compound & symmetry & theory & result \\
\hline
hexagonal Zr-Ta-Rh compound Zr2Ta3Rh & P63/mmc, #194 & DFT-r2SCAN & EFG Vzz (Zr) -4.83 ×10²¹ V/m²; EFG asymmetry parameter η at the Zr site 0.00; unsigned quadrupole coupling constant (QCC) of Zr 20.6 MHz; highest Zr NQR frequency 6.17 MHz; EFG Vzz (Ta) -7.34 ×10²¹ V/m²; EFG asymmetry parameter η at the Ta site 0.81 \\
tetragonal Mn6Ge2CN & P-4m2, #115 & DFT-r2SCAN & EFG Vzz (Ge) 5.15 ×10²¹ V/m²; EFG asymmetry parameter η at the Ge site 0.24; unsigned quadrupole coupling constant (QCC) of Ge 24.4 MHz; highest Ge NQR frequency 4.05 MHz; EFG Vzz (C) -0.12 ×10²¹ V/m²; EFG asymmetry parameter η at the C site 0.00 \\
orthorhombic La-In-Sn compound La2InSn & Imma, #74 & DFT-r2SCAN & EFG Vzz (La) 5.61 ×10²¹ V/m²; EFG asymmetry parameter η at the La site 0.68; unsigned quadrupole coupling constant (QCC) of La 28.0 MHz; highest La NQR frequency 5.69 MHz; EFG Vzz (In) -14.7 ×10²¹ V/m²; EFG asymmetry parameter η at the In site 0.72 \\
hexagonal Ca5Sb3Br & P63/mcm, #193 & r²SCAN+rVV10 & EFG Vzz (Sb) -8.84 ×10²¹ V/m²; EFG asymmetry parameter η at the Sb site 0.07; unsigned quadrupole coupling constant (QCC) of Sb 116 MHz; highest Sb NQR frequency 34.8 MHz; EFG Vzz (Br) 1.52 ×10²¹ V/m²; EFG asymmetry parameter η at the Br site 0.00 \\
cubic K4MgU3O12 (potassium magnesium uranium oxide) & Im-3m, #229 & DFT-r2SCAN & EFG Vzz (K) -0.52 ×10²¹ V/m²; EFG asymmetry parameter η at the K site 0.00; unsigned quadrupole coupling constant (QCC) of K 0.752 MHz; highest K NQR frequency 0.376 MHz; EFG Vzz (Mg) 0.00 ×10²¹ V/m²; EFG Vzz (U) 25.6 ×10²¹ V/m² \\
monoclinic C6H18O6P3RuS6 & C2/c, #15 & r²SCAN+rVV10 & EFG Vzz (Ru) -16.9 ×10²¹ V/m²; EFG asymmetry parameter η at the Ru site 0.03; unsigned quadrupole coupling constant (QCC) of Ru 188 MHz; highest Ru NQR frequency 56.3 MHz \\
orthorhombic C7H8ClNOZn & P212121, #19 & r²SCAN+rVV10 & EFG Vzz (N) -5.53 ×10²¹ V/m²; EFG asymmetry parameter η at the N site 0.15; unsigned quadrupole coupling constant (QCC) of N 2.73 MHz; highest N NQR frequency 2.15 MHz; EFG Vzz (Zn) 5.13 ×10²¹ V/m²; EFG asymmetry parameter η at the Zn site 0.87 \\
LaPd2Sb2 & I4/mmm & DFT-r2SCAN & EFG Vzz (La) -1.19 ×10²¹ V/m²; EFG asymmetry parameter η at the La site 0.00; unsigned quadrupole coupling constant (QCC) of La 5.91 MHz; highest La NQR frequency 1.27 MHz; EFG Vzz (Pd) -0.31 ×10²¹ V/m²; EFG asymmetry parameter η at the Pd site 0.00 \\
cubic Cs2MnVBr6 (cesium manganese vanadium bromide) & Fm-3m, #225 & r²SCAN+U+rVV10 & EFG Vzz (Cs) 0.00 ×10²¹ V/m²; EFG Vzz (Mn) 0.00 ×10²¹ V/m²; EFG Vzz (V) 0.00 ×10²¹ V/m²; EFG Vzz (Br) 23.4 ×10²¹ V/m²; EFG asymmetry parameter η at the Br site 0.00; unsigned quadrupole coupling constant (QCC) of Br 175 MHz \\
monoclinic K3DyBi2Se6 (potassium dysprosium bismuth selenide) & C2/m, #12 & r²SCAN+rVV10 & EFG Vzz (Bi) -2.30 ×10²¹ V/m²; EFG asymmetry parameter η at the Bi site 0.03; unsigned quadrupole coupling constant (QCC) of Bi 23.5 MHz; highest Bi NQR frequency 3.92 MHz \\
tetragonal Hf-W-Ni compound Hf2WNi & P4/mmm, #123 & DFT-r2SCAN & EFG Vzz (Ni) -2.77 ×10²¹ V/m²; EFG asymmetry parameter η at the Ni site 0.00; unsigned quadrupole coupling constant (QCC) of Ni 10.8 MHz; highest Ni NQR frequency 5.42 MHz \\
Ca2TeS & P63/mmc & r²SCAN+rVV10 & EFG Vzz (Ca) -0.149 ×10²¹ V/m²; EFG asymmetry parameter η at the Ca site 0.00; unsigned quadrupole coupling constant (QCC) of Ca 0.147 MHz; highest Ca NQR frequency 0.032 MHz; EFG Vzz (Te) 8.17 ×10²¹ V/m²; EFG asymmetry parameter η at the Te site 0.00 \\
orthorhombic Zr6GaC4 (zirconium gallium carbide) & Cmcm, #63 & DFT-r2SCAN & EFG Vzz (Ga) 4.01 ×10²¹ V/m²; EFG asymmetry parameter η at the Ga site 0.13; unsigned quadrupole coupling constant (QCC) of Ga 16.6 MHz; highest Ga NQR frequency 8.32 MHz \\
SrZn2Si2 & P21/m & DFT-r2SCAN & EFG Vzz (Sr) 2.45 ×10²¹ V/m²; EFG asymmetry parameter η at the Sr site 0.13; unsigned quadrupole coupling constant (QCC) of Sr 18.1 MHz; highest Sr NQR frequency 3.01 MHz \\
trigonal ZnIrF6 (zinc iridium fluoride) & P-31c, #163 & DFT-r2SCAN & EFG Vzz (Zn) -1.43 ×10²¹ V/m²; EFG asymmetry parameter η at the Zn site 0.00; unsigned quadrupole coupling constant (QCC) of Zn 4.23 MHz; highest Zn NQR frequency 1.27 MHz; EFG Vzz (F) 18.2 ×10²¹ V/m²; EFG asymmetry parameter η at the F site 0.12 \\
Zr2AlGe3 & Amm2 & DFT-r2SCAN & EFG Vzz (Al) -1.99 ×10²¹ V/m²; EFG asymmetry parameter η at the Al site 0.01; unsigned quadrupole coupling constant (QCC) of Al 7.06 MHz; highest Al NQR frequency 2.12 MHz \\